DFT results

At the DD-PBE0 level, absorbed moisture (a single H2O, molecular or as two -OH groups) in amorphous indium-gallium-zinc oxide with a metal atom ratio of 1:4:1 (at a site beside a void where it rests at charge 0 as two hydroxyls, with O bonded to Ga at 1.84 Å, Zn at 2.09 Å, and O bonded to In at 2.21 Å, In at 2.26 Å, In at 2.44 Å, Fermi level at the conduction band minimum, against water vapour) (remark: a learned potential made the glass; not checked against measurements, and a related check on crystals missed; without dispersion; one site in one model) shows an energy of formation for charge state 0 of -1.00 eV.
At the rev-vdW-DF2 level, the decomposition of chemisorbed or physisorbed CH3CCHCCH to surface-bound CH2CCHCCH and H on Al/Co-terminated CoAl(110) shows a stretched C-H bond length in the TS geometry (bond breaking) of 1.55 angstrom, a ν_imag of the transition state (magnitude, slab frozen) of 847 cm-1, a total net Bader charge of the adsorbed species in the TS geometry of -1.92 e and a ΔZPE‡ (forward) of -0.14 eV.
At the scalar-relativistic ωB97M-V level, a pair of neutral Al and Tc atoms in vacuum (lowest electronic state obtained, classical binary collision, repulsive part of the potential only, energy in the centre-of-mass frame) (remark: not checked against measurements) shows a momentum-transfer cross section at 100 eV of 3.65 Å², a momentum-transfer cross section at 300 eV of 2.18 Å², a momentum-transfer cross section at 1000 eV of 1.06 Å² and a momentum-transfer cross section at 3000 eV of 0.507 Å².
According to ωB97M-V//ωB97X-D3(BJ), the gas-phase dissociation InMe2Ph → InMePh + CH3 (remark: not checked against measurements) has a BDE at 0 K of 2.79 eV.
At the r2SCAN meta-GGA level, m-HfO2 (P21/c) with Zr on 25% of cation sites, arranged so the dopants fill neighbouring cation planes in turn, the planes normal to the polar phase's b axis (Hf24Zr8O64 cell at its equilibrium lattice parameters) (remark: not checked against measurements) shows a mean optical dielectric constant of 4.63.
At the HSE06 hybrid DFT level, W_Ga-H complex near the a-HfO2/a-InGa3Zn2O8 interface (5.8 Å into the a-InGa3Zn2O8 from interface 1) (remark: one site in one model) shows a net spin moment, q = +4 of 0.00 μB.
According to r2SCAN+rVV10, the reaction Hf-O + HBr → Hf-Br + H-O of one molecule with one Hf-O bond in non-crystalline HfO2 (for one 2.17 Å bond chosen for a low-energy transition state, attacked Hf bonded to 7 O, leaving O bonded to 4 Hf at 101°, 106° and 130° to that bond) (remark: this method missed its lab check on reaction energies; a learned potential made the glass; other bonds change too; the search is unsure in glasses with a metal; the molecule splits at another bond first; the attacked bond doesn't fully break) has an energy of the product minus that of the free molecule plus the empty glass of 1.11 eV.
At the r2SCAN meta-GGA level, a Ga atom (with a share of the trapped electrons; neighbours O at 1.89, 1.90 and 1.95 Å; nearest metal In at 2.62 Å; 3.42 Å from the defect) at interstitial H (charge -1; as a hydroxyl; nearest metals Ga at 2.3 Å, Ga at 2.6 Å, Ga at 2.7 Å, In at 2.8 Å and Ga at 3.1 Å) in amorphous In-Ga oxide (In:Ga = 1:2) (remark: a learned potential made the glass; metals trap two of the electrons, and in HSE06 such forms are almost never as stable as charge +1; includes a lasting rearrangement of the glass) shows a Δn_s in the atomic sphere relative to the same atom without the defect of 0.13.
According to scalar-relativistic r2SCAN, a pair of neutral Ge and Zr atoms in vacuum (lowest electronic state found, classical scattering, repulsive part of the potential, Ge projectile on a stationary Zr target, lab-frame energy) (remark: not checked against measurements) has a nuclear stopping cross section per target atom at a projectile energy of 180 eV of 389 eV Å², a nuclear stopping cross section per target atom at a projectile energy of 539 eV of 715 eV Å², a nuclear stopping cross section per target atom at a projectile energy of 1796 eV of 1280 eV Å² and a nuclear stopping cross section per target atom at a projectile energy of 5389 eV of 2060 eV Å².
According to r2SCAN on r2SCAN+rVV10 geometries, a surface Si atom (bonded to 4 Ni and Si, and to O of the adsorbate; 0.2 Å above the adsorbate-free surface's top heavy atom; one of 3 alike) beside intact adsorbed RuO4 on NiSi(010) (clean surface, Pnma indexing, b = shortest axis) (adsorbate coverage of 0.89 per nm²) (remark: the thin slab distorts; the surface is metastable, as it has a lower form; partly dissociated, with a bond stretched by over 18%; at best metastable, as a reacted form is lower) has an initial-state Bader charge of Si (no core hole) of 1.19 e, a QTAIM charge of Si in the presence of the core hole, including the hole's charge of 0.55 e and an initial-state Si 2p3/2 CLS range over like atoms (max − min) of 0.25 eV.
According to r2SCAN ΔSCF on r2SCAN+rVV10 geometries, a Cl atom (in AlClHO; bonded to Al) of the adsorbed product of the step O-AlMeCl* + H2O → O-AlCl(OH)* + CH4 (earlier: AlMe2Cl monomer binds at O-H and loses Me as CH4) on a-InGaZnO4 (6.9 OH/nm²) (adsorbate coverage of 0.86 per nm²) (remark: its lab check passed, but had no case like this; one small patch, and a learned potential made the glass; the surface is metastable, as it has a lower form; the product may have lower forms) has a Cl 2p3/2 core-electron binding energy (CEBE) from the adsorbate-free substrate's vacuum level on a scale anchored to one measured line of 204.16 eV.
According to r2SCAN meta-GGA, a Zr atom (bonded to 5 O at 2.05 to 2.14 Å and 1 N at 2.13 Å; 2.1 Å into the amorphous ZrO2 from the electrode's outer plane) in a stack of amorphous ZrO2 between TiN(001) electrodes (remark: one small model of the interface; the stack has a lower, rebuilt form) has a ground-state atoms-in-molecules (AIM) charge on Zr of 2.49 e and a number of electrons gained by the core-ionized atom in bands within ~1 eV of E_F of 0.75.
At the r2SCAN+rVV10 level, the reaction O-H* + Ru(tmm)(CO)3 → O-Ru(CO)3(tmm·H)* (Ru(tmm)(CO)3 = tricarbonyl(trimethylenemethane)ruthenium) at a full inhibitor layer of (dimethylamino)trimethylsilane (bound by SiMe3(NMe2) + H* → SiC3H9* + C2H7N; 2.7 per nm²) on a-WO3 surface (4.1 OH nm⁻²) representing the native oxide of tungsten (in-plane cell area 1.46 nm²) (remark: one patch of a glass that a learned potential made) shows a transition-state Bader charge of the reacting O atom of -1.02 e, a transition-state Bader charge of the reacting H atom of 0.10 e, a transition-state Bader charge of the reacting Ru atom of 0.99 e and a transition-state Bader charge of the reacting C atom of 0.00 e.
At the RPBE//rev-vdW-DF2 level, the surface reaction CH3C(O)2CHC(CH3)O_ads → CH3C(O)2CHC(CH2)O_ads + H_ads on single-crystal Mo(110) (remark: not checked against measurements) shows a surface reaction energy ΔE, each adsorbate in its own cell of -0.43 eV.
According to harmonic transition-state theory on optB88-vdW//rev-vdW-DF2, the elementary step Ir(CH2CHCH)* + * → Ir* + CH2CHCH* on Ir(111) (remark: the same calculation in rev-vdW-DF2 missed its lab check on barriers; the saddle has no imaginary mode on a rigid slab) has a log10 of the forward rate constant in s⁻¹ at 200 °C of 3.0, a log10 of the forward rate constant in s⁻¹ at 300 °C of 4.6, a log10 of the forward rate constant in s⁻¹ at 400 °C of 5.7 and a base-10 logarithm of the per-site reverse rate constant in s⁻¹ at 300 °C and unit coverages of 6.7.
At the DD-RSH-CAM level, interstitial Si in wurtzite BeO [P63mc] shows a nearest-neighbour Si–O distance, charge state +4 of 1.73 angstrom, a nearest-neighbour Si–O distance, charge state +2 of 1.68 angstrom, a nearest-neighbour Si–O distance, charge state 0 of 1.59 angstrom, a nearest-neighbour Si–O distance, charge state -1 of 1.65 angstrom, a nearest-neighbour Si–O distance, charge state -2 of 1.67 angstrom and a nearest-neighbour Si–Be distance, charge state -3 of 2.00 angstrom.